a Si vacancy near the interface of SiO2 on Si0.75Ge0.25(110) strained to Si, 8.7 Å into the Si0.75Ge0.25 from interface 1, at a site bonded to 3 Ge + 1 Si
functional: HISS
remark: one site in one model; one charge is only metastable; not converged with the cell's size; the same calculation in HSE06 missed its lab check
thermodynamic charge transition level ε(+2/+1) referenced to the Si0.75Ge0.25 valence band maximum: -0.17 eV

N on Si's site near the interface of pseudomorphic Si0.75Ge0.25 on Si(001), 3.1 Å from interface 1 on the Si0.75Ge0.25 side, site with 4 Si neighbors
functional: HSE
remark: one site in one model; this method missed its lab check
thermodynamic charge transition level ε(+1/0) referenced to the Si0.75Ge0.25 valence band maximum: 0.10 eV
distance below the Si0.75Ge0.25 CBM of the Fermi level at which charge states +1 and 0 have equal formation energy: 0.81 eV
thermodynamic charge-state transition energy (+1/0) from the top of the silicon valence band: 0.36 eV
thermodynamic transition level (+1/0), energy below the conduction band minimum of Si: 0.76 eV
thermodynamic charge transition level ε(0/-1) referenced to the Si0.75Ge0.25 valence band maximum: 0.59 eV
distance below the Si0.75Ge0.25 CBM of the Fermi level at which charge states 0 and -1 have equal formation energy: 0.32 eV